{"compound": "Zr₃N₂F₆(101̄1) slab", "space_group": "P6̄2m", "method": "r2SCAN", "remark": "perhaps lowered by a distortion", "γ_surf [J/m²]": 1.0}
{"compound": "LiSc7Al(NH)(NH2)3F20", "space_group": "P1", "method": "HSE06", "calculated energy band gap [eV]": 4.7}
{"compound": "Th₃SbN₃", "space_group": "P4₂/mnm", "method": "G₀W₀@r²SCAN (with r²SCAN's spin-orbit coupling added)", "calculated lowest direct energy gap at the G0W0 level including spin–orbit interaction [eV]": 1.52, "calculated energy of the minimum direct gap above Eg in G₀W₀ with SO coupling [eV]": 0.44}
{"compound": "wurtzite AgBr", "method": "HSE06", "calculated energy band gap [eV]": 2.4, "observed": "AgBr (Fm-3m): band gap 2.68 eV (0 K, indirect)"}
{"compound": "Ni₅Ca₂O₁₂", "space_group": "P1̄", "method": "r²SCAN+U", "formation energy [eV per atom]": -1.3}
{"compound": "Bi₂YTm(101̄4) slab", "space_group": "R3̄m", "system": "slab: large", "method": "BEEF-vdW, on RPBE's structures", "H adsorption energy (BEEF-vdW) [eV]": 0.83, "BEEF-vdW adsorption energy of CO [eV]": -0.68, "hydrogen adsorption energy minus CO adsorption energy calculated with the BEEF-vdW functional [eV]": 1.51}
{"compound": "In2GaAlP4", "space_group": "P-42c", "method": "r2SCAN", "donor level depth EC − ED (hydrogenic model) [meV]": 29.7, "effective donor Bohr radius aD [Å]": 20.8, "ε_static (point-charge screening)": 11.5}
{"compound": "Ta₄Ti₆Sc₃NaNS₂₅", "space_group": "P3", "method": "r2SCAN", "volume per atom [A^3/atom]": 23}
{"compound": "MnIn2O4", "space_group": "Imma", "method": "r²SCAN+U", "volume per atom [A^3/atom]": 13}
{"compound": "SnRaO₃", "space_group": "Pm3̄m", "system": "face: (0 0 1)", "method": "r²SCAN+rVV10", "γ_(001) for the most stable termination [J/m²]": 0.71}
{"compound": "Sc₂Ba₃O₅F₂", "space_group": "I4/mmm", "method": "HSE06", "volume per atom [A^3/atom]": 16}
{"compound": "Pb₂Zr₃B₄", "space_group": "P6̄m2", "method": "r2SCAN", "total magnetic moment per atom [μB per atom]": 0.0}
{"compound": "Lu7ScHf6N14", "space_group": "R-3", "method": "phonons alone in PBEsol, at 300 K", "electron MFP at 300 K [nm]": 11.6}
{"compound": "WTi₂C₂N", "space_group": "P6₃/mmc", "method": "r2SCAN", "total magnetic moment per atom [μB per atom]": 0.0}
{"compound": "Pd₂₀Mg₃Si₆(111) slab", "space_group": "Fm3̄m", "method": "r2SCAN", "remark": "on (111), with the saddle 0.02 eV below the gas", "kinetic barrier to dissociative adsorption of H₂ gas with the r2SCAN meta-GGA [eV]": 0}
{"compound": "CuNaRbP", "space_group": "Pmmn", "system": "neutral copper vacancy (VCu)", "method": "r2SCAN", "total magnetic moment change ΔM upon vacancy formation [Bohr magnetons]": 1}
{"compound": "BaSi₆ON₈", "space_group": "Imm2", "method": "HSE06", "calculated smallest direct gap [eV]": 5.72, "calculated SOC-corrected band gap [eV]": 5.62}
{"compound": "Ta8CuAu3", "space_group": "P4/mmm", "system": "(102) surface", "method": "r2SCAN", "γ_surf [J/m²]": 2.2}
{"compound": "Ga₁₆Co₇Sc", "space_group": "I4/mmm", "method": "r2SCAN", "total magnetic moment per atom [μB per atom]": 0.1}
{"compound": "WSc₂C₂Br", "space_group": "P6₃/mmc", "method": "r2SCAN", "formation energy [eV per atom]": -0.8}
{"compound": "Ta₂AlGa₃Sb₂O₁₆", "space_group": "P1", "method": "HSE06", "calculated smallest direct gap [eV]": 4.17, "calculated SOC-corrected band gap [eV]": 4.17}
{"compound": "TaNClF", "space_group": "C2/m", "method": "HSE06", "calculated energy band gap [eV]": 3.5}
{"compound": "Mg₂P₂Se₆", "space_group": "R3̄", "method": "HSE06", "formation energy [eV per atom]": -0.7}
{"compound": "AlGa₃O₆(010) slab", "space_group": "P1̄", "method": "r2SCAN", "r2SCAN molecular adsorption energy of H₂ [eV]": -0.05}
{"compound": "Be₄ZnPoTe₄", "space_group": "R3m", "method": "r2SCAN", "density [g/cm³]": 5.60, "formation energy ΔEcp relative to the most competing phases [meV/atom]": 36, "cohesive energy [eV per atom]": 3.19}
{"compound": "Sn₂Ga₄Cu₃Ni₈Ge₂", "space_group": "Pm", "method": "r2SCAN", "remark": "−0.94 eV and −0.97 eV on other faces", "E_ads(H) − E_ads(CH₃) (r²SCAN) [eV]": -1.24}
{"compound": "InCd₃LiS₅", "space_group": "Pm", "method": "HSE06", "calculated smallest direct gap [eV]": 1.96, "calculated SOC-corrected band gap [eV]": 1.96}
{"compound": "YBi3O6", "space_group": "Ia-3", "method": "HSE06", "calculated smallest direct gap [eV]": 3.66}
{"compound": "Ti5Fe4In2", "space_group": "Cmmm", "method": "r2SCAN", "volume per atom [A^3/atom]": 16}
{"compound": "A15 V3Sb", "space_group": "Pm-3n", "system": "(310) surface", "method": "PBEsol", "γ_surf [J/m²]": 2.4}
{"compound": "Sn₂In₂Au₅AgPd₁₀", "space_group": "C2/m", "method": "r2SCAN", "K0 [GPa]": 154}
{"compound": "AlCsGeO₄", "space_group": "P2₁", "system": "neutral oxygen vacancy (VO)", "method": "r2SCAN", "total magnetic moment change ΔM upon vacancy formation [Bohr magnetons]": 0.00}